Q: What does r2SCAN+rVV10 give for EuMnSe3Sr in #63?
A: The quadrupole coupling size (Eu) is 121 MHz, the highest NQR line (Eu) is 35.4 MHz, the field gradient Vzz (Mn) is -2.41 ×10²¹ V/m², the field gradient's asymmetry (Mn) is 0.84, the quadrupole coupling size (Mn) is 19.2 MHz and the highest NQR line (Mn) is 5.22 MHz.

Task: estimate the r²SCAN result for Au2CuZn2Zr in #164.
Answer: quadrupole coupling size (Cu) 4.95 MHz, highest NQR line (Cu) 2.47 MHz, field gradient Vzz (Zn) 4.83 ×10²¹ V/m², field gradient's asymmetry (Zn) 0.00, quadrupole coupling size (Zn) 14.2 MHz and highest NQR line (Zn) 4.27 MHz

Q: What does r²SCAN give for Mn2Pd8Zn in C2/m?
A: The quadrupole coupling size (Zn) is 2.93 MHz and the highest NQR line (Zn) is 0.830 MHz.

Q: What does r²SCAN give for MoNaO5Sb in #14?
A: The quadrupole coupling size (Mo) is 1.74 MHz, the highest NQR line (Mo) is 0.486 MHz, the field gradient Vzz (Sb) is -39.8 ×10²¹ V/m², the field gradient's asymmetry (Sb) is 0.58, the quadrupole coupling size (Sb) is 522 MHz and the highest NQR line (Sb) is 148 MHz.

Task: estimate the r²SCAN result for AlSc2Zn2 in #127.
Answer: quadrupole coupling size (Zn) 10.4 MHz, highest NQR line (Zn) 2.87 MHz, field gradient Vzz (Al) 1.20 ×10²¹ V/m², field gradient's asymmetry (Al) 0.00, quadrupole coupling size (Al) 4.27 MHz and highest NQR line (Al) 1.28 MHz

Task: estimate the r²SCAN result for Al5CoMg in #123.
Answer: quadrupole coupling size (Co) 18.1 MHz and highest NQR line (Co) 3.87 MHz

Task: estimate the r²SCAN result for AsCoMn in #189.
Answer: quadrupole coupling size (Co) 24.1 MHz and highest NQR line (Co) 4.81 MHz

Q: What does r²SCAN give for CRuSc2Sn in #123?
A: The quadrupole coupling size (Ru) is 185 MHz, the highest NQR line (Ru) is 55.4 MHz, the field gradient Vzz (Sn) is -15.0 ×10²¹ V/m², the field gradient's asymmetry (Sn) is 0.00, the field gradient Vzz (C) is -1.86 ×10²¹ V/m² and the field gradient's asymmetry (C) is 0.00.

Task: estimate the r²SCAN result for GeSr2Zn in #11.
Answer: quadrupole coupling size (Ge) 10.5 MHz and highest NQR line (Ge) 1.74 MHz

Q: What does r2SCAN+rVV10 give for BiCaRb in #129?
A: The quadrupole coupling size (Ca) is 1.39 MHz, the highest NQR line (Ca) is 0.297 MHz, the field gradient Vzz (Bi) is 9.52 ×10²¹ V/m², the field gradient's asymmetry (Bi) is 0.00, the quadrupole coupling size (Bi) is 97.1 MHz and the highest NQR line (Bi) is 16.2 MHz.

Task: estimate the r²SCAN result for CrNiRh6 in P4/mmm.
Answer: quadrupole coupling size (Ni) 0.751 MHz and highest NQR line (Ni) 0.375 MHz

Task: estimate the r²SCAN result for Hf3In3Ti2 in #193.
Answer: quadrupole coupling size (Ti) 18.0 MHz, highest NQR line (Ti) 3.85 MHz, field gradient Vzz (In) 10.6 ×10²¹ V/m², field gradient's asymmetry (In) 0.20, quadrupole coupling size (In) 198 MHz and highest NQR line (In) 33.0 MHz

Q: What does r2SCAN+rVV10 give for AlGaHgS2Se2 in #5?
A: The quadrupole coupling size (Al) is 2.56 MHz, the highest NQR line (Al) is 0.681 MHz, the field gradient Vzz (Se) is -15.5 ×10²¹ V/m², the field gradient's asymmetry (Se) is 0.59, the field gradient Vzz (S) is -8.24 ×10²¹ V/m² and the field gradient's asymmetry (S) is 0.52.

Q: What does r²SCAN give for O6PaRhTi in #102?
A: The quadrupole coupling size (Ti) is 11.3 MHz and the highest NQR line (Ti) is 2.22 MHz.

Task: estimate the r²SCAN result for As2LaZn in #129.
Answer: quadrupole coupling size (Zn) 3.58 MHz and highest NQR line (Zn) 1.07 MHz

Task: estimate the r²SCAN result for CuPd2Pt3 in #15.
Answer: quadrupole coupling size (Cu) 2.76 MHz and highest NQR line (Cu) 1.55 MHz

Task: estimate the r2SCAN+U result for Mg30ZnNiO32 in P4/mmm.
Answer: quadrupole coupling size (Ni) 2.50 MHz and highest NQR line (Ni) 1.25 MHz

Q: What does r2SCAN+U give for O2SbV in #12?
A: The quadrupole coupling size (Sb) is 497 MHz, the highest NQR line (Sb) is 149 MHz, the field gradient Vzz (O) is 3.54 ×10²¹ V/m², the field gradient's asymmetry (O) is 0.20, the quadrupole coupling size (O) is 2.19 MHz and the highest NQR line (O) is 0.651 MHz.

Task: estimate the r²SCAN result for Cr2K3MnSe6 in #12.
Answer: quadrupole coupling size (Cr) 3.83 MHz and highest NQR line (Cr) 2.10 MHz

Q: What does r²SCAN give for InMg2N in #194?
A: The quadrupole coupling size (In) is 153 MHz, the highest NQR line (In) is 25.5 MHz, the field gradient Vzz (N) is 2.68 ×10²¹ V/m², the field gradient's asymmetry (N) is 0.00, the quadrupole coupling size (N) is 1.32 MHz and the highest NQR line (N) is 0.992 MHz.

Task: estimate the r²SCAN result for HfCoGe in Pnma.
Answer: quadrupole coupling size (Co) 38.8 MHz, highest NQR line (Co) 7.47 MHz, field gradient Vzz (Ge) -3.64 ×10²¹ V/m², field gradient's asymmetry (Ge) 0.82, quadrupole coupling size (Ge) 17.2 MHz and highest NQR line (Ge) 2.71 MHz

Q: What does r2SCAN+rVV10 give for C12H14N2O8S2 in P21/c?
A: The quadrupole coupling size (S) is 13.0 MHz and the highest NQR line (S) is 6.52 MHz.

Q: What does r²SCAN give for Au4ScV in #123?
A: The quadrupole coupling size (V) is 1.54 MHz and the highest NQR line (V) is 0.327 MHz.

Task: estimate the r²SCAN result for GdGePd2 in #62.
Answer: quadrupole coupling size (Pd) 95.9 MHz, highest NQR line (Pd) 27.1 MHz, field gradient Vzz (Ge) 4.93 ×10²¹ V/m², field gradient's asymmetry (Ge) 0.84, quadrupole coupling size (Ge) 23.3 MHz and highest NQR line (Ge) 3.66 MHz